rhombohedral intermetallic Au3In2 (space group #166) | GGA-PBEsol | energy of formation: -0.1 eV per atom
rhombohedral intermetallic Ag6Cu (space group #148) | r²SCAN+rVV10 | density of states within about 0.2 eV of the Fermi level: 0.252 states/eV per atom
cubic intermetallic ZrTiIr6 (space group #225), uniaxial [001] strain of +1.6% | r2SCAN meta-GGA | calculated band gap: 0.0 eV
orthorhombic cerium rhodium copper germanide Ce2RhCuGe4 (space group #38) | vdW-DF2 | calculated band gap: 0.0 eV
CaB2S4 (space group I4/m) | GGA-PBEsol | hole mass (harmonic mean over directions): 0.954 m_e | shear modulus (Hill average): 15.42 GPa | Young's modulus (Hill average): 40.28 GPa | elastic constant C11: 66.04 GPa | elastic constant C12: 21.18 GPa
orthorhombic hafnium nickel silicide HfNiSi2 (space group #31), using the NiPtSi2 cell parameters | optB86b-vdW | density of states within about 0.2 eV of the Fermi level: 0.303 states/eV per atom
V2PdAu (space group P4/mmm) | r²SCAN+SOC | calculated band gap: 0.0 eV
orthorhombic Zn2AlNO2 (space group #36) | GGA-PBEsol | lowest optical phonon at the zone centre (negative if imaginary): 112.0 cm⁻¹